Calculated properties

According to r2SCAN, the scandium iridium boride Sc3Ir7B2 in Cmmm, No. 65 has a nearest-neighbour bond length d(Ir–B) of 2.02 Å and a nearest-neighbour bond length d(Sc–Ir) of 2.80 Å. According to r2SCAN+rVV10, La4SnAs2S in P2/m, No. 10 has a nearest-neighbour bond length d(La–As) of 3.04 Å, a nearest-neighbour bond length d(La–S) of 3.10 Å and a nearest-neighbour bond length d(La–Sn) of 3.16 Å. At the r2SCAN level, the Ca-Mg-Al compound Ca3Mg2Al7 in R-3m, No. 166 shows a dNN(Al–Al) of 2.77 Å, a nearest-neighbour bond length d(Mg–Al) of 2.85 Å, a nearest-neighbour bond length d(Ca–Al) of 3.24 Å and a nearest-neighbour bond length d(Ca–Mg) of 3.29 Å. At the r2SCAN+U level, Sr2Cu3O4Cl2 in I4/mmm shows a nearest-neighbour bond length d(Cu–O) of 1.93 Å, a nearest-neighbour bond length d(Sr–O) of 2.59 Å and a nearest-neighbour bond length d(Sr–Cl) of 3.08 Å. According to r2SCAN, InGa2AlS6 in C2/c has a nearest-neighbour bond length d(Ga–S) of 2.25 Å, a nearest-neighbour bond length d(Al–S) of 2.39 Å and a nearest-neighbour bond length d(In–S) of 2.57 Å. At the r2SCAN+U level, PbFePuO5 in C2/c shows a nearest-neighbour bond length d(Fe–O) of 1.88 Å, a nearest-neighbour bond length d(Pu–O) of 2.11 Å and a nearest-neighbour bond length d(Pb–O) of 2.39 Å. According to r2SCAN, Ag5TeSe4 in P-1 has a nearest-neighbour bond length d(Ag–Se) of 2.55 Å and a nearest-neighbour bond length d(Te–Se) of 2.78 Å. At the r2SCAN+rVV10 level, the cesium rubidium bismuth chloride Cs2RbBi2Cl9 in P321, No. 150 shows a nearest-neighbour bond length d(Bi–Cl) of 2.58 Å, a nearest-neighbour bond length d(Rb–Cl) of 3.41 Å and a nearest-neighbour bond length d(Cs–Cl) of 3.66 Å. At the r2SCAN level, the Hf-Pd-Pt compound Hf2PdPt3 in Pmc21, No. 26 shows a nearest-neighbour bond length d(Hf–Pt) of 2.76 Å and a nearest-neighbour bond length d(Hf–Pd) of 2.79 Å. According to r2SCAN, YPS in Pnma, No. 62 has a dNN(P–P) of 2.32 Å and a nearest-neighbour bond length d(Y–S) of 2.77 Å. According to r2SCAN+U, the sodium manganese vanadium oxide Na6Mn2V4O15 in P2/c, No. 13 has a nearest-neighbour bond length d(V–O) of 1.66 Å, a nearest-neighbour bond length d(Mn–O) of 2.12 Å and a nearest-neighbour bond length d(Na–O) of 2.26 Å. According to r2SCAN+rVV10, Ac4SeS5 in Immm, No. 71 has a nearest-neighbour bond length d(Ac–S) of 2.89 Å and a nearest-neighbour bond length d(Ac–Se) of 3.12 Å. At the r2SCAN level, Ag2Zn8Al3 in P2/m shows a nearest-neighbour bond length d(Zn–Al) of 2.57 Å, a dNN(Zn–Zn) of 2.63 Å, a nearest-neighbour bond length d(Ag–Zn) of 2.64 Å and a nearest-neighbour bond length d(Ag–Al) of 2.70 Å. According to r2SCAN, the manganese titanium telluride MnTi3Te6 in R-3, No. 148 has a nearest-neighbour bond length d(Ti–Te) of 2.79 Å and a nearest-neighbour bond length d(Mn–Te) of 2.84 Å. According to r2SCAN+rVV10, the rubidium iron sulfide RbFeS2 in C2/c, No. 15 has a nearest-neighbour bond length d(Fe–S) of 2.23 Å and a nearest-neighbour bond length d(Rb–S) of 3.41 Å. At the r2SCAN+rVV10 level, Sn3Bi in P4/mmm shows a nearest-neighbour bond length d(Sn–Bi) of 3.09 Å and a dNN(Sn–Sn) of 3.09 Å. At the r2SCAN level, the Hf-Pd-Cu compound Hf2Pd9Cu in P4/mmm, No. 123 shows a nearest-neighbour bond length d(Hf–Pd) of 2.74 Å, a nearest-neighbour bond length d(Pd–Cu) of 2.75 Å and a dNN(Pd–Pd) of 2.75 Å. At the r2SCAN level, Ge2SbO6 in C2/c, No. 15 shows a nearest-neighbour bond length d(Ge–O) of 1.74 Å and a nearest-neighbour bond length d(Sb–O) of 2.01 Å. At the r2SCAN+rVV10 level, C26H30N8NiS4 in P-1, No. 2 shows a nearest-neighbour bond length d(C–H) of 1.08 Å, a nearest-neighbour bond length d(C–N) of 1.16 Å, a dNN(C–C) of 1.36 Å, a nearest-neighbour bond length d(C–S) of 1.74 Å and a nearest-neighbour bond length d(Ni–S) of 2.16 Å. According to r2SCAN, the rubidium gold mercury oxide Rb8Au2HgO in P-1, No. 2 has a nearest-neighbour bond length d(Rb–O) of 2.74 Å, a dNN(Au–Au) of 2.85 Å, a nearest-neighbour bond length d(Rb–Hg) of 3.48 Å and a nearest-neighbour bond length d(Rb–Au) of 3.53 Å. At the r2SCAN level, Rb2KRuOF5 in I4mm, No. 107 shows a nearest-neighbour bond length d(Ru–O) of 1.77 Å, a nearest-neighbour bond length d(Ru–F) of 2.00 Å, a nearest-neighbour bond length d(K–F) of 2.49 Å and a nearest-neighbour bond length d(Rb–F) of 3.14 Å. According to r2SCAN, the hafnium zirconium nickel antimonide HfZr2Ni4Sb4 in I-42m, No. 121 has a nearest-neighbour bond length d(Hf–Ni) of 2.56 Å, a nearest-neighbour bond length d(Ni–Sb) of 2.59 Å and a nearest-neighbour bond length d(Zr–Ni) of 2.59 Å. At the r2SCAN+rVV10 level, KMgAsTe3 in P21/m shows a nearest-neighbour bond length d(As–Te) of 2.63 Å, a nearest-neighbour bond length d(Mg–Te) of 2.78 Å and a nearest-neighbour bond length d(K–Te) of 3.56 Å. According to r2SCAN+rVV10, the rubidium uranium zirconium sulfide Rb2U2ZrS6 in C2/m, No. 12 has a nearest-neighbour bond length d(Zr–S) of 2.61 Å, a nearest-neighbour bond length d(U–S) of 2.78 Å and a nearest-neighbour bond length d(Rb–S) of 3.29 Å. At the r2SCAN+U level, the potassium uranium oxide K5UO5 in C2/m, No. 12 shows a nearest-neighbour bond length d(U–O) of 2.10 Å and a nearest-neighbour bond length d(K–O) of 2.58 Å. According to r2SCAN, the titanium copper nitride Ti3CuN in Pm-3m, No. 221 has a nearest-neighbour bond length d(Ti–N) of 2.03 Å and a nearest-neighbour bond length d(Ti–Cu) of 2.87 Å. At the r2SCAN+rVV10 level, Y8RhGe3Te4 in R-3m, No. 166 shows a nearest-neighbour bond length d(Y–Rh) of 2.84 Å, a nearest-neighbour bond length d(Y–Ge) of 2.87 Å and a nearest-neighbour bond length d(Y–Te) of 3.13 Å. According to r2SCAN, the Cr-Mn-Zn compound Cr2MnZn in P4mm, No. 99 has a dNN(Cr–Cr) of 2.63 Å, a nearest-neighbour bond length d(Cr–Mn) of 2.63 Å and a nearest-neighbour bond length d(Mn–Zn) of 2.64 Å. According to r2SCAN, the Ti-Fe-Co compound Ti4Fe3Co2 in P-3m1, No. 164 has a nearest-neighbour bond length d(Fe–Co) of 2.51 Å, a nearest-neighbour bond length d(Ti–Co) of 2.55 Å and a nearest-neighbour bond length d(Ti–Fe) of 2.56 Å. According to r2SCAN, the Ta-Pd-Ga compound TaPd9Ga2 in P4/mmm, No. 123 has a nearest-neighbour bond length d(Pd–Ga) of 2.69 Å, a dNN(Pd–Pd) of 2.74 Å and a nearest-neighbour bond length d(Ta–Pd) of 2.74 Å. According to r2SCAN+U, Tl2Mn(H2P2O7)2·2H2O in P-1, No. 2 has a nearest-neighbour bond length d(H–O) of 0.98 Å, a nearest-neighbour bond length d(P–O) of 1.50 Å, a nearest-neighbour bond length d(Mn–O) of 2.15 Å and a nearest-neighbour bond length d(Tl–O) of 2.83 Å. At the r2SCAN level, the thallium silver scandium fluoride Tl2AgScF6 in I4/m, No. 87 shows a nearest-neighbour bond length d(Sc–F) of 2.02 Å, a nearest-neighbour bond length d(Ag–F) of 2.42 Å and a nearest-neighbour bond length d(Tl–F) of 2.84 Å.